r2SCAN with HSE06 band edges predicts that copper-site zinc in cuprite Cu<sub>2</sub>O (Δμ<sub>i</sub> = 0 for all elements, relative to the elemental phases) (remark: not checked against measurements) has a defect formation energy at mid-gap of -0.03 eV and a most stable charge state with the Fermi level at midgap of 1 e. r2SCAN with HSE06 band edges predicts that lead-site indium in Pb<sub>2</sub>ZrTiO<sub>6</sub> (R3m) (3a site, 9-fold coordinated by O, average neighbour distance 2.77 Å, with elemental reservoirs) (remark: not checked against measurements) has a defect formation energy at mid-gap of 0.42 eV and a most stable charge state with the Fermi level at midgap of 1 e. HSE06 hybrid DFT gives zinc-site ruthenium in sphalerite ZnTe (Δμ<sub>i</sub> = 0 for all elements, relative to the elemental phases) (remark: a hybrid suits this metal reservoir poorly; not checked against measurements) a defect formation energy at mid-gap of 2.42 eV, a most stable charge state with the Fermi level at midgap of -1 e, a charge-state +1 formation energy (E<sub>F</sub> at the VB maximum) of 2.06 eV, a charge-state 0 formation energy (E<sub>F</sub> at the VB maximum) of 2.56 eV and a charge-state -1 formation energy (E<sub>F</sub> at the VB maximum) of 3.58 eV. r2SCAN+rVV10 with HSE06 band edges predicts that the silicon interstitial in rhombohedral Sb<sub>2</sub>Te<sub>3</sub> (Δμ<sub>i</sub> = 0 for all elements, relative to the elemental phases) (remark: an unsure finite-size correction; a lower state may be missing; not checked against measurements) has a defect formation energy at mid-gap of 1.62 eV and a most stable charge state with the Fermi level at midgap of 2 e. rev-vdW-DF2 with HSE06 band edges gives the carbon interstitial in YAl<sub>3</sub>N<sub>4</sub> (Cm) (ordered alloy, elemental reference states for all atomic chemical potentials) (remark: a lower state may be missing; not checked against measurements) a defect formation energy at mid-gap of 2.70 eV and a most stable charge state with the Fermi level at midgap of 2 e. rev-vdW-DF2 with HSE06 band edges gives fluorine on a lattice site in Te-I (Δμ<sub>i</sub> = 0 for all elements, relative to the elemental phases) (remark: an unsure finite-size correction; not checked against measurements) a defect formation energy at mid-gap of -1.56 eV and a most stable charge state with the Fermi level at midgap of -1 e. rev-vdW-DF2 with HSE06 band edges predicts that S on O's site in cubic SrTiO3 (Pm-3m) (with the pure elements as reservoirs) (remark: not checked against measurements) has a defect formation energy at mid-gap of 4.49 eV and a most stable charge state with the Fermi level at midgap of 0.00 e. r2SCAN with HSE06 band edges gives the zinc interstitial in InAl<sub>7</sub>N<sub>8</sub> (Cm) (ordered alloy, elemental reference states for all atomic chemical potentials) (remark: a lower state may be missing; not checked against measurements) a defect formation energy at mid-gap of 4.08 eV and a most stable charge state with the Fermi level at midgap of 2 e. HSE06 hybrid DFT gives interstitial Cu in zinc-blende InAs (F-43m) (with the pure elements as reservoirs) (remark: a lower state may be missing; not checked against measurements) a defect formation energy at mid-gap of 0.58 eV, a most stable charge state with the Fermi level at midgap of 1 e and a charge-state +1 formation energy (E<sub>F</sub> at the VB maximum) of 0.37 eV. HSE06 hybrid DFT predicts that arsenic-site bismuth in CuAu-ordered GaAlAs<sub>2</sub> (P-4m2) (ordered alloy, elemental reference states for all atomic chemical potentials) (remark: not checked against measurements) has a defect formation energy at mid-gap of 1.47 eV, a most stable charge state with the Fermi level at midgap of 0.00 e and a charge-state 0 formation energy (E<sub>F</sub> at the VB maximum) of 1.47 eV. HSE06 hybrid DFT gives interstitial Li in MgO (Fm-3m) (with the pure elements as reservoirs) (remark: a lower state may be missing; not checked against measurements) a defect formation energy at mid-gap of 1.96 eV, a most stable charge state with the Fermi level at midgap of 1 e and a charge-state +1 formation energy (E<sub>F</sub> at the VB maximum) of -1.31 eV. rev-vdW-DF2 with HSE06 band edges predicts that zinc-site sodium in ZnInGaO<sub>4</sub> (R3m) (Δμ<sub>i</sub> = 0 for all elements, relative to the elemental phases) (remark: not checked against measurements) has a defect formation energy at mid-gap of 1.58 eV and a most stable charge state with the Fermi level at midgap of -1 e. HSE06 hybrid DFT gives yttrium-site strontium in cubic Y<sub>2</sub>O<sub>3</sub> (Ia-3) (8a site, 6-fold coordinated by O, average neighbour distance 2.28 Å, with elemental reservoirs) (remark: a lower state may be missing; a hybrid suits this metal reservoir poorly; not checked against measurements) a defect formation energy at mid-gap of 3.17 eV, a most stable charge state with the Fermi level at midgap of -1 e, a charge-state +1 formation energy (E<sub>F</sub> at the VB maximum) of 5.13 eV, a charge-state 0 formation energy (E<sub>F</sub> at the VB maximum) of 5.34 eV and a charge-state -1 formation energy (E<sub>F</sub> at the VB maximum) of 6.00 eV. HSE06 hybrid DFT gives Ir on Al's site in wurtzite AlN (P63mc) (with the pure elements as reservoirs) (remark: a hybrid suits this metal reservoir poorly; not checked against measurements) a defect formation energy at mid-gap of 7.47 eV, a most stable charge state with the Fermi level at midgap of 0.00 e, a charge-state +2 formation energy (E<sub>F</sub> at the VB maximum) of 3.64 eV, a charge-state +1 formation energy (E<sub>F</sub> at the VB maximum) of 5.20 eV, a charge-state 0 formation energy (E<sub>F</sub> at the VB maximum) of 7.47 eV and a charge-state -1 formation energy (E<sub>F</sub> at the VB maximum) of 10.66 eV. rev-vdW-DF2 with HSE06 band edges gives molybdenum-site ruthenium in 2H-MoS<sub>2</sub> (P6<sub>3</sub>/mmc) (Δμ<sub>i</sub> = 0 for all elements, relative to the elemental phases) (remark: not checked against measurements) a defect formation energy at mid-gap of 2.97 eV and a most stable charge state with the Fermi level at midgap of 0.00 e. r2SCAN+rVV10 with HSE06 band edges predicts that Sn on Ge's site in α-GeTe (R3m) (with the pure elements as reservoirs) (remark: not checked against measurements) has a defect formation energy at mid-gap of -0.33 eV and a most stable charge state with the Fermi level at midgap of 0.00 e. rev-vdW-DF2 with HSE06 band edges predicts that Re on B's site in h-BN (P63/mmc) (with the pure elements as reservoirs) (remark: not converged with the cell's size; not checked against measurements) has a defect formation energy at mid-gap of 8.16 eV and a most stable charge state with the Fermi level at midgap of 0.00 e. rev-vdW-DF2 with HSE06 band edges gives the hydrogen interstitial in zinc-blende GaSb (Δμ<sub>i</sub> = 0 for all elements, relative to the elemental phases) (remark: an unsure finite-size correction; not checked against measurements) a defect formation energy at mid-gap of 1.24 eV and a most stable charge state with the Fermi level at midgap of -1 e. HSE06 hybrid DFT predicts that titanium-site arsenic in rutile (TiO<sub>2</sub>) (Δμ<sub>i</sub> = 0 for all elements, relative to the elemental phases) (remark: a hybrid suits this metal reservoir poorly; not checked against measurements) has a defect formation energy at mid-gap of 5.67 eV, a most stable charge state with the Fermi level at midgap of 1 e, a charge-state +1 formation energy (E<sub>F</sub> at the VB maximum) of 3.97 eV and a charge-state -1 formation energy (E<sub>F</sub> at the VB maximum) of 9.71 eV. rev-vdW-DF2 with HSE06 band edges gives silicon-site hafnium in alpha-Si<sub>3</sub>N<sub>4</sub> (Wyckoff 6c, CN = 4 (N), d<sub>avg</sub> = 1.74 Å, μ<sub>i</sub> = μ<sub>i</sub>(elemental phase)) (remark: not converged with the cell's size; not checked against measurements) a defect formation energy at mid-gap of 0.55 eV and a most stable charge state with the Fermi level at midgap of 0.00 e. rev-vdW-DF2 with HSE06 band edges gives tungsten-site sodium in 2H-WSe<sub>2</sub> (Δμ<sub>i</sub> = 0 for all elements, relative to the elemental phases) (remark: not checked against measurements) a defect formation energy at mid-gap of 3.66 eV and a most stable charge state with the Fermi level at midgap of -1 e. HSE06 hybrid DFT gives the nickel interstitial in polar orthorhombic ZrO<sub>2</sub> (Δμ<sub>i</sub> = 0 for all elements, relative to the elemental phases) (remark: a lower state may be missing; a hybrid suits this metal reservoir poorly; not checked against measurements) a defect formation energy at mid-gap of 1.89 eV, a most stable charge state with the Fermi level at midgap of 2 e, a charge-state +4 formation energy (E<sub>F</sub> at the VB maximum) of -5.10 eV, a charge-state +3 formation energy (E<sub>F</sub> at the VB maximum) of -4.49 eV, a charge-state +2 formation energy (E<sub>F</sub> at the VB maximum) of -3.64 eV and a charge-state +1 formation energy (E<sub>F</sub> at the VB maximum) of -0.77 eV. r2SCAN with HSE06 band edges gives zinc-site antimony in wurtzite ZnO (Δμ<sub>i</sub> = 0 for all elements, relative to the elemental phases) (remark: not checked against measurements) a defect formation energy at mid-gap of 1.51 eV and a most stable charge state with the Fermi level at midgap of 2 e. r2SCAN with HSE06 band edges predicts that lithium-site lanthanum in rhombohedral LiNbO<sub>3</sub> (R3c) (Δμ<sub>i</sub> = 0 for all elements, relative to the elemental phases) (remark: not checked against measurements) has a defect formation energy at mid-gap of -4.00 eV and a most stable charge state with the Fermi level at midgap of 2 e. HSE06 hybrid DFT gives Si on O's site in hexagonal La2O3 (P-3m1) (on the 2d site with 4 La + 3 O neighbours at a mean 2.60 Å, with the pure elements as reservoirs) (remark: an unsure finite-size correction; not checked against measurements) a defect formation energy at mid-gap of 3.75 eV, a most stable charge state with the Fermi level at midgap of 6 e and a charge-state +6 formation energy (E<sub>F</sub> at the VB maximum) of -12.07 eV. r2SCAN+rVV10 with HSE06 band edges gives Y on W's site in 2H-WS2 (P63/mmc) (with the pure elements as reservoirs) (remark: not checked against measurements) a defect formation energy at mid-gap of -0.04 eV and a most stable charge state with the Fermi level at midgap of -1 e. r2SCAN with HSE06 band edges gives the copper interstitial in diamond cubic Si (Δμ<sub>i</sub> = 0 for all elements, relative to the elemental phases) (remark: a lower state may be missing) a defect formation energy at mid-gap of 1.44 eV and a most stable charge state with the Fermi level at midgap of 1 e. r2SCAN with HSE06 band edges gives Sn on C's site in 4H-SiC (P63mc) (on the 2b site with 4 Si neighbours at a mean 1.88 Å, with the pure elements as reservoirs) (remark: not converged with the cell's size; not checked against measurements) a defect formation energy at mid-gap of 8.50 eV and a most stable charge state with the Fermi level at midgap of 0.00 e. r2SCAN+rVV10 with HSE06 band edges predicts that As on Te's site in 2H-MoTe2 (P63/mmc) (with the pure elements as reservoirs) (remark: not checked against measurements) has a defect formation energy at mid-gap of 0.59 eV and a most stable charge state with the Fermi level at midgap of -1 e. r2SCAN with HSE06 band edges predicts that hafnium on a lattice site in diamond (C) (Δμ<sub>i</sub> = 0 for all elements, relative to the elemental phases) (remark: not converged with the cell's size; not checked against measurements) has a defect formation energy at mid-gap of 13.15 eV and a most stable charge state with the Fermi level at midgap of 0.00 e. rev-vdW-DF2 with HSE06 band edges gives germanium-site zirconium in Ge<sub>4</sub>Se<sub>3</sub>S (P-1) (ordered alloy, Wyckoff site 2i with 1 S and 2 Se neighbors at an average distance of 2.53 Å, chemical potentials of the pure elements) (remark: a lower state may be missing; not checked against measurements) a defect formation energy at mid-gap of -1.27 eV and a most stable charge state with the Fermi level at midgap of 1 e. r2SCAN with HSE06 band edges predicts that gallium-site gold in β-Ga<sub>2</sub>O<sub>3</sub> (C2/m) (Wyckoff letter i, multiplicity 4, first shell of 6 O, mean neighbour distance 2.00 Å, atoms exchanged with the pure elements) (remark: not checked against measurements) has a defect formation energy at mid-gap of 6.55 eV and a most stable charge state with the Fermi level at midgap of 1 e.